DFT results

## Ca2MgO3 (Immm), (010) surface, 11.6 Å film
MS-PBEl results
calculated band gap: 3.2 eV

## (100) Y2Te3 surface (#70), d_slab = 8.6 Å
HISS results
calculated band gap: 1.8 eV

## (10-10) Hf6GaBi2 surface (#189), d_slab = 13.1 Å
r²SCAN+SOC results
calculated band gap: 0.0 eV

## (110) Ti4WCo3 surface (#123), d_slab = 4.3 Å
HSE06 results
calculated band gap: 0.0 eV

## AgVF6 (C2/m), (100) surface, 7.8 Å film
HSEsol+SOC results
calculated band gap: 2.3 eV

## (110) TiNb2Mn3 surface (#123), d_slab = 4.2 Å
AM05 results
calculated band gap: 0.0 eV

## CaNbIr2Al (#119)
r2SCAN results
calculated band gap: 0.0 eV

## Cu3AlTe4 (#121)
BEEF-vdW results
calculated band gap: 0.0 eV

## SrIr2Si2 (#139)
LDA results
calculated band gap: 0.0 eV

## HfIr3Ge4 (#6)
SCAN+rVV10 results
calculated band gap: 0.0 eV

## B8 BaO
HSE06 results
calculated band gap: 3.8 eV
lab value: BaO (Fm-3m): band gap 3.9 eV

## (010) MnFe2Co8Ni surface (#35), d_slab = 10.5 Å
HSE06 results
calculated band gap: 0.0 eV